First-principles data

- amorphous Ga-Zn-O with Ga:Zn = 5:1, O atom (neighbours Ga at 1.86 Å (which has 4 O), Ga at 1.92 Å (5 O), Zn at 2.09 Å (5 O), Ga at 2.20 Å (6 O)), pristine, quenched model 3, 1 eV broadening, energies calibrated against the measured ZnO peak: r²SCAN with a full core hole (remark: such values missed their lab check; a learned potential made the glass) O K-edge XANES onset energy at σ = 0.25 Mb 532.70 eV, absorption-weighted mean photon energy ⟨E⟩ at the O K edge from 528 to 548 eV 538.96 eV, location of the 1st of 4 maxima in the O K-edge absorption cross-section 534.8 eV, energy of the 2nd of 4 maxima in the oxygen K-edge X-ray absorption spectrum 538.5 eV, energy of the 3rd of 4 absorption maxima at the oxygen K edge 539.9 eV, position of the 4th of 4 absorption peaks at the O K edge 545.6 eV
- elemental silicon, (Pt_Si + S_Si) complex, μ_tot(q = +2) = 0 μB, μ_tot(q = +1) = 1 μB: HSE06 (remark: from an extrapolated curve; such barriers missed their lab check, and real ones can be far lower) classical barrier to electron trapping by the defect in charge state +2, from configuration-coordinate curves 1.17 eV